Formula, Method, Remark, Energy penalty for substitutional occupancy by S relative to its most stable state there [eV], Energy of the S–vacancy complex on Cu sites above the most stable S configuration there [eV], "ΔE_int for S (interstitial or interstitialcy, relative to the most stable S state there) [eV]"
diffusion of S along the fcc Cu Σ5 (210)[001] symmetric tilt GB, RPBE, the same calculation in r2SCAN missed its lab check, 0.00, 0.33, 0.29